In₆WO₁₂ in R3̄ by r2SCAN meta-GGA → computed band gap 2.71 eV
Ti0.5Lu0.5B2 in P6/mmm, random alloy by r2SCAN meta-GGA → mixing energy 59.5 meV/atom, interaction parameter 0.714 eV per shared site, density 7.53 g/cm³, volume above Vegard's law 0.2 %
double perovskite La₂MgGeO₆, antisite magnesium on the lanthanum sublattice by HSE06 hybrid DFT → transition level above valence band (+1/-1) 1.04 eV, transition level below conduction band (+1/-1) 4.95 eV
YVO₄ in Cmcm, chlorine replacing oxygen, site 8f at 0 0.26 0.06, in the growth that favours it most by r2SCAN with HSE06 band edges (remark: further charges may be stable) → formation energy with Fermi level at valence band top (charge +1) -2.06 eV, formation energy with Fermi level at valence band top (charge 0) 1.32 eV